Ga2B4P6O24 in #81, temperature: 300
functional: Boltzmann equation in r2SCAN
mean relative phonon linewidth at room temperature (r2SCAN): 1.2 %
fraction of the phonon thermal conductivity carried by interband tunneling at room temperature (r2SCAN BTE): 6 %